Calculated properties

Q: What does CHGNet 0.3.0 (machine-learned potential) give for AlFeLa2O6 [P4/mmm]?
A: The Voigt–Reuss–Hill shear modulus is 80.05 GPa, the Hill-averaged Young's modulus is 208.0 GPa, the elastic stiffness c11 is 280.2 GPa, the elastic stiffness c12 is 127.7 GPa, the elastic stiffness c13 is 119.8 GPa and the elastic stiffness c33 is 260.3 GPa.

Task: estimate the LDA (VWN) result for AlRhAgPt [Pmmm].
Answer: theoretical energy band gap 0.00 eV

Q: What does DFT-PBEsol give for ordered ZnS0.5Se0.25Te0.25 [Pmm2] (-3% biaxial strain parallel to (010), zero out-of-plane strain)?
A: The CBM effective mass is 0.14 m_e.

Q: What does DFT (r2SCAN) give for Mo4Ti4C5 [Cm]?
A: The atomic volume is 12.0 Å³ per atom.

Q: What does DFT-PBEsol give for PbRu4Si3 [R3] (using the Ru4GeSi3 cell parameters)?
A: The theoretical energy band gap is 0.00 eV.

Q: What does HSE06@PBE give for SnHfCa2O6 [Fm-3m] (using the Sr2HfSnO6 cell parameters)?
A: The theoretical energy band gap is 5.20 eV.

Q: What does DFT-PBEsol give for zinc-blende LiBr?
A: The bulk elastic modulus is 21 GPa.
As measured, LiBr (NaCl structure, Fm-3m) has a bulk modulus of 23.8 GPa (298 K, adiabatic).

Task: estimate the SevenNet-0 (machine-learned potential) result for NaScF4 [R-3m] (remark: without LO-TO splitting).
Answer: highest optical phonon frequency at Γ 455 1/cm

Q: What does DFT-PBEsol give for CaH12O6Br2 [P321] (+1% axial strain in the [0001] direction)?
A: The frequency of the lowest Γ-point optical mode (negative values denote imaginary frequencies) is 63.23 1/cm, the average electronic part of the relative permittivity is 2.734, the isotropically averaged refractive index n(λ → ∞) is 1.653 and the extraordinary minus ordinary refractive index is -0.053.

Task: estimate the hybrid DFT (HSE06) result for GaCuMg4O6 [P2/m] (under 2 GPa pressure).
Answer: theoretical energy band gap 2.14 eV

Task: estimate the PBE0@PBE result for Li2TeO3 [Cc] (-0.5% biaxial strain in the (100) plane).
Answer: theoretical energy band gap 4.58 eV

Q: What does DFT-PBE give for Pd6FeMn [P4/mmm]?
A: The ρ is 10.47 g cm⁻³, the average nearest-neighbor distance is 2.743 angstrom, the length of lattice vector a is 3.900 angstrom, the unit cell dimension c is 7.817 angstrom and the mean bond length between the Pd site and its 12 nearest neighbours is 2.760 angstrom.

Task: estimate the MACE-MPA-0 (machine-learned potential) result for WTaC2 [C2/m].
Answer: atomic volume 10.9 Å³ per atom

Task: estimate the DFT-PBE result for GaPb2SbO6 [P4/mmm].
Answer: Voigt–Reuss–Hill shear modulus 72.30 GPa, Hill-averaged Young's modulus 185.9 GPa, elastic stiffness c11 266.6 GPa, elastic stiffness c12 93.96 GPa and elastic stiffness c13 92.65 GPa

Task: estimate the PBEsol+D3 result for cubic perovskite TlCsCl3 [Fm-3m] (+1.5% axial strain in the [111] direction).
Answer: directionally averaged hole effective mass (harmonic mean) 0.504 m_e

Q: What does PBE+U give for Ni2EuSi [Pnma]?
A: The E_form is -0.41 eV per atom.

Q: What does DFT (r2SCAN) give for ZnV3ScO8 [Cc]?
A: The maximum local spin moment is 1.700 μ_B.

Task: estimate the DFT-PBE result for ordered In0.5Ga0.5P0.5Sb0.5 [R3m] ([0001], [1-100] shear strain component = +4.5%).
Answer: DOS near EF (about ±0.2 eV) 0.161 states/eV per atom, average Fermi velocity 3.608 10⁵ m/s, strain energy 3.931 meV/atom and shear stress σs 0.976 GPa

Task: estimate the DFT-PBE result for ordered Mg0.5Zn0.5O [P4/mmm] (+1.5% axial strain in the [110] direction).
Answer: strain energy 1.480 meV/atom and axial stress under uniaxial loading (tensile positive) 3.132 GPa

Q: What does DFT-PBEsol give for PtNi3Si4 [Pm] (+1.5% biaxial strain in the (001) plane)?
A: The DOS near EF (about ±0.2 eV) is 0.257 states/eV per atom, the strain energy is 5.159 meV/atom and the average in-plane stress (σxx + σyy)/2 (tensile > 0) is 4.354 GPa.

Task: estimate the DFT-PBEsol result for MgPbSSe [R3m].
Answer: CBM effective mass 0.50 m_e

Q: What does PBE+D3(BJ) give for TaSe2 [R-3m] (using the TaS2 cell parameters)?
A: The DOS near EF (about ±0.2 eV) is 0.484 states/eV per atom and the average Fermi velocity is 6.021 10⁵ m/s.

Task: estimate the rSCAN result for HfSiO4 [Pmmm] (at 5 GPa).
Answer: CBM effective mass 0.65 m_e

Q: What does DFT-PBE give for Cu2CoTi [Pmmm] (+0.75% axial strain in the [100] direction)?
A: The length of lattice vector a is 2.612 angstrom, the cell length b is 3.923 angstrom, the unit cell dimension c is 4.897 angstrom, the ρ is 7.740 g cm⁻³, the average nearest-neighbor distance is 2.402 angstrom and the shortest Co–X distance (X in the first shell) is 2.449 angstrom.

Q: What does DFT-PBEsol give for MoTi [R-3m]?
A: The atomic volume is 15.7 Å³ per atom.

Q: What does DFT-PBE give for Si2N2O [Cmc21] (+1% axial strain in the [010] direction)?
A: The static dielectric constant κ is 6.3.
Measurements on unstrained Si2N2O (orthorhombic, Cmc21) find a static permittivity of 6.1 (ceramic, sintered with Li2O additive).

Task: estimate the DFT-PBEsol result for Cd3HgSe4 [Pm].
Answer: atomic volume 28.4 Å³ per atom

Q: What does DFT-PBE give for FeMnB8 [P2/m] (-3% [001] uniaxial strain, lateral dimensions fixed)?
A: The net magnetic moment μ is 0.04 Bohr magnetons per atom.

Task: estimate the DFT-PBEsol result for α-TeO2 [P41212].
Answer: theoretical energy band gap 2.91 eV
Measurements on it find an optical gap of 3.75 eV (α).

Q: What does DFT (LDA) give for a sheet of ZrSn2S6?
A: The conduction band minimum below the vacuum level is 5.87 eV.

Q: What does HSE06@PBE give for H2HfTeO6 [R-3]?
A: The theoretical energy band gap is 4.28 eV.

Q: What does DFT (LDA) give for HfGeO4 [Cmmm] (biaxially strained by +1% in the (001) plane)?
A: The static dielectric constant κ is 20.0.